[transition-state theory on rev-vdW-DF2//r2SCAN+rVV10] H/Si(111) at a coverage of one H on every top-layer Si atom, etch step (*Si)GeCl3 → *SiCl + GeCl2(g) (GeCl2 leaving), periodic slab with a lateral area of 1.15 nm² (remark: r2SCAN+rVV10 missed its lab check on barriers): common logarithm of the barrier-crossing rate coefficient in s⁻¹ at 25 °C = -3.2, common logarithm of the barrier-crossing rate coefficient in s⁻¹ at 250 °C = 3.8, common logarithm of the barrier-crossing rate coefficient in s⁻¹ at 600 °C = 7.6